Simulation summary

## LiBeBO₃ (space group P1̄, no. 2)
DFT-r2SCAN results
total (electronic + ionic) dielectric constant: 6